DFT results

At the r2SCAN+rVV10 with HSE06 band edges level, a Sb-on-Te substitution in In2TeSe4 [I4/m, no. 87] shows a charge-state transition level (0/+) referenced to the VBM of 1.06 eV, a charge-state transition level (0/+) under the CBM of 0.99 eV, a charge-state transition level (-/0) referenced to the VBM of 1.71 eV and a charge-state transition level (-/0) under the CBM of 0.34 eV.

At the r2SCAN with HSE06 band edges level, an O-on-S substitution in MgMo3S4 [P-1, no. 2] (site 2i at 0.4 0.21 0.14, in the growth that favours it most) shows an energy of formation for net charge 0 with the electron chemical potential at the VBM of 1.20 eV, an energy of formation for net charge -1 with the electron chemical potential at the VBM of 3.25 eV and an energy of formation for net charge -2 with the electron chemical potential at the VBM of 5.56 eV.

According to r²SCAN, a neutral vacancy on the Al sublattice in Al2GeS [I-42d, no. 122] (Al-rich) has an E_form of 2.34 eV.

At the r²SCAN level, the (100) surface of Heusler ScCu2Al (2 Cu termination above ScAl) shows a WF of 4.37 eV.

According to DD-RSH-CAM, a vacancy on the Sb sublattice in Ba4RhSbO8 [Cmmm, no. 65] (remark: further charges may be stable) has a charge-state transition level (5-/-) referenced to the VBM of 2.28 eV and a charge-state transition level (5-/-) under the CBM of 1.09 eV.

At the r²SCAN level, the (100) surface of SrMgGe [Pnma] (ending in Sr over Mg) shows a scalar surface stress ½ Tr f (positive if tensile) of 0.9 N/m.

At the HSE06 level, a H interstitial defect in ZnInGaO4 [R3m, no. 160] shows a charge-state transition level (0/+) referenced to the VBM of 3.00 eV and a charge-state transition level (0/+) under the CBM of 0.03 eV.

According to HSE06, a random alloy of Ni0.75Zn0.25CO3 [R-3c] has a computed energy band gap of 5.28 eV.

According to r²SCAN, the (100) surface of MgCuAs [P4/nmm, no. 129] (MgCuAs termination above MgCuAs) has a surface energy γ of 0.93 J/m2.

According to r2SCAN with HSE06 band edges, Sn on In's site in Cu2InGaO4 [P-3m1] has a charge-state transition level (0/+) referenced to the VBM of 1.79 eV and a charge-state transition level (0/+) under the CBM of 0.08 eV.

According to r2SCAN+rVV10, SrZnAsI [R-3m, no. 166] has an energy above the ground-state hull of 45 meV atom⁻¹, a cohesive energy of 3.23 eV per atom, a volumetric mass density of 5.00 g/cm³ and a SOC-corrected formation energy of -1.185 eV per atom.

At the r²SCAN level, the (110) surface of B2 YbZn [Pm-3m] (ending in YbZn over YbZn) shows a WF of 3.24 eV.